Computed values

RPBE//rev-vdW-DF2 gives the reaction cyclo[C(CH2CH3)CH(O)CHCHCHCH]* → PhEt* + O* on Ru(10-11) (PhEt: ethylbenzene) (remark: not checked against measurements) a ΔE_r (each adsorbed species calculated separately) of -1.23 eV.
optB88-vdW//rev-vdW-DF2 gives SiI3N(CH3)2* → N(CH3)2* + SiI3* on Si-terminated Mo3Si(110) (remark: not checked against measurements; an adsorbate has partly split) a ΔE_r (each adsorbed species calculated separately) of -1.13 eV.
optB88-vdW//r²SCAN+rVV10 predicts that the reaction N-H* + Ti(NMe2)4 → N-Ti(NMe2)3* + HNMe2 (Ti(NMe2)4 = tetrakis(dimethylamido)titanium) at a full inhibitor layer of acetic acid (bound by AcOH + NH2* → C2H3O2* + NH3; 4.3 per nm²), less one molecule per cell, on a-Si3N4 slab terminated by NH2 (4.3 nm⁻²) and NH (4.3 nm⁻²) (cell footprint 1.16 nm²) (remark: not checked against measurements; its edge-sharing tetrahedra may be unusually reactive; one patch of a glass that a learned potential made; the slab has a lower form) has a ΔE, separated reactants → adsorbed products of -0.52 eV and a ΔE, separated reactants → separated products of -0.84 eV.
HSE06-D3(BJ)//r²SCAN+rVV10 gives the etch step (*O)2TiF2 + HF(g) + H2O(g) → (*O)TiF3 + *OH + H2O(g) (HF breaking the Ti-O back bond, with H2O as the proton's relay; once the site has reacted with 1 HF; Ti in place of the reacting Si atom; the site also has a dative bond to *OH) on α-cristobalite SiO2(101) with 4.9 single silanols per nm² (1.63 nm² cell) (remark: not checked against measurements; other bonds change too) a net energy change from separated reactants to separated products at the best site located of -0.38 eV.